Computed values

amorphous Ga2O3, Ga atom (bonded to 5 O; 3.32 Å from the defect) at an O vacancy with one H 2.5 Å away (charge -1; as H on metal; the missing O was bonded to 3 Ga; the metals nearest to the vacant site are Ga at 1.1 Å, Ga at 1.6 Å, Ga at 2.5 Å, Ga at 3.1 Å and Ga at 3.4 Å)
functional: LAK on r²SCAN geometries
remark: such values missed their lab check; a learned potential made the glass; metals trap two of the electrons
gallium-71 quadrupolar coupling C_Q: -15.1 MHz

amorphous indium-gallium oxide (1:5 In:Ga), Ga atom (bonded to 4 O; 3.26 Å from the defect) at interstitial H (charge -1; as H on metal; nearest metals Ga at 1.5 Å, Ga at 3.0 Å, Ga at 3.0 Å, Ga at 3.2 Å and Ga at 3.3 Å)
functional: HSE06 on r²SCAN geometries
remark: such values missed their lab check; a learned potential made the glass; usually not the lowest form at this charge
gallium-71 quadrupolar coupling C_Q: -12.9 MHz

amorphous gallium-zinc oxide (2:1 Ga:Zn), Ga atom (bonded to 5 O at 1.86 to 2.10 Å), melt-quench model no. 3, without defects
functional: HSE06 on r²SCAN geometries
remark: such values missed their lab check; a learned potential made the glass
gallium-71 quadrupolar coupling C_Q: 18.0 MHz

amorphous phase of In-Ga-Zn-O with 1:2:1 cation stoichiometry, Ga atom (bonded to 4 O; to 5 O without the defect; 2.49 Å from the defect) at an O vacancy (charge 0; the missing O was bonded to 2 In, 1 Ga and 1 Zn; nearest metals Zn at 1.7 Å, In at 2.1 Å, In at 2.1 Å, Ga at 2.5 Å and In at 3.3 Å)
functional: HSE06 on r²SCAN geometries
remark: such values missed their lab check; a learned potential made the glass
gallium-71 quadrupolar coupling C_Q: 12.5 MHz